{"formula": "rhombohedral Cu6Si", "sg": "R-3m", "case": "(11-20) slab", "xc": "r²SCAN", "electron work function [eV]": 5.0}
{"formula": "tetragonal Fe3CoAl4", "sg": "P4/mmm", "case": "(111) slab", "xc": "r²SCAN", "electron work function [eV]": 4.1}
{"formula": "L12 Cu3Al", "case": "(221) slab", "xc": "r²SCAN", "electron work function [eV]": 4.6}
{"formula": "rhombohedral Ag4ScSn3Te8", "sg": "R-3m", "case": "(11-20) slab", "xc": "r²SCAN", "electron work function [eV]": 4.9}
{"formula": "cubic NiCd4", "sg": "Im-3m", "case": "(110) slab, spin-paired calculation", "xc": "r²SCAN", "electron work function [eV]": 3.9}
{"formula": "orthorhombic CoCu2In3", "sg": "Cmmm", "case": "(010) slab", "xc": "r²SCAN", "electron work function [eV]": 4.3}
{"formula": "Mg2Zr3N5", "sg": "C2/m", "case": "(20-3) surface", "xc": "r²SCAN", "electron work function [eV]": 2.4}
{"formula": "LiCa2AlSi2", "sg": "Pmc21", "case": "(010) surface", "xc": "r²SCAN", "electron work function [eV]": 2.2}
{"formula": "hexagonal ScTa2AlB4", "sg": "P63/mmc", "case": "(10-16) slab", "xc": "r²SCAN", "electron work function [eV]": 4.2}
{"formula": "tetragonal CuZn2CoS4", "sg": "I-42m", "case": "(102) slab", "xc": "r²SCAN", "electron work function [eV]": 5.8}
{"formula": "orthorhombic Hf2Ru5Ga2", "sg": "Cmcm", "case": "(001) slab", "xc": "r²SCAN", "electron work function [eV]": 4.4}
{"formula": "tetragonal HfGaAl2", "sg": "I4/mmm", "case": "(101) slab", "xc": "r²SCAN", "electron work function [eV]": 4.5}
{"formula": "trigonal NiCu4Ge", "sg": "P-3m1", "case": "(01-14) slab, spin-paired calculation", "xc": "r²SCAN", "electron work function [eV]": 4.8}
{"formula": "Pd5Tl3", "sg": "C2/c", "case": "(311) surface", "xc": "r²SCAN", "electron work function [eV]": 4.2}
{"formula": "YPd5Hg2", "sg": "I4/mmm", "case": "(001) surface", "xc": "r²SCAN", "electron work function [eV]": 4.5}
{"formula": "Mn2C", "sg": "Pnnm", "case": "(110) surface", "xc": "r²SCAN", "electron work function [eV]": 3.9}
{"formula": "orthorhombic LaRu2SbN", "sg": "Cmcm", "case": "(131) slab", "xc": "r²SCAN", "electron work function [eV]": 3.8}
{"formula": "cubic ordered RhGa0.5Al0.5", "sg": "Fm-3m", "case": "(110) slab", "xc": "r²SCAN", "electron work function [eV]": 4.9}
{"formula": "tetragonal Hf5Re3Hg3", "sg": "P4/nmm", "case": "(001) slab", "xc": "r²SCAN", "electron work function [eV]": 4.3}
{"formula": "tetragonal LaReIrSi2", "sg": "I-4m2", "case": "(001) slab", "xc": "r²SCAN", "electron work function [eV]": 2.1}
{"formula": "rhombohedral Tl2NbSe2", "sg": "R3m", "case": "(0001) slab", "xc": "r2SCAN+rVV10", "electron work function [eV]": 3.0}
{"formula": "orthorhombic Mn3B", "sg": "Cmcm", "case": "(023) slab", "xc": "r²SCAN", "electron work function [eV]": 4.6}
{"formula": "Ti3NbTc4", "sg": "I4/mmm", "case": "(314) surface", "xc": "r²SCAN", "electron work function [eV]": 3.9}
{"formula": "orthorhombic ZrIr", "sg": "Cmcm", "case": "(101) slab", "xc": "r²SCAN", "electron work function [eV]": 3.9}
{"formula": "tetragonal TiPt2Zn", "sg": "P4/mmm", "case": "(111) slab", "xc": "r²SCAN", "electron work function [eV]": 4.4}
{"formula": "Zn12As7Te2", "sg": "C2/m", "case": "(112) surface", "xc": "PBEsol", "electron work function [eV]": 5.0}
{"formula": "trigonal Cd2Zn", "sg": "P-3m1", "case": "(10-10) slab", "xc": "r2SCAN+rVV10", "electron work function [eV]": 4.0}
{"formula": "Zr2GaN", "sg": "P63/mmc", "case": "(10-11) surface", "xc": "r²SCAN", "electron work function [eV]": 3.8}
{"formula": "HfPt5Sn", "sg": "P4/mmm", "case": "(112) surface", "xc": "LDA", "electron work function [eV]": 5.4}
{"formula": "rhombohedral TiTa4N5", "sg": "R-3m", "case": "(01-18) slab", "xc": "r²SCAN", "electron work function [eV]": 4.6}
{"formula": "orthorhombic Mn2NbGa", "sg": "Cmcm", "case": "(221) slab", "xc": "r²SCAN", "electron work function [eV]": 4.3}
{"formula": "tetragonal TiNiRh2", "sg": "P4/mmm", "case": "(110) slab", "xc": "r²SCAN", "electron work function [eV]": 4.2}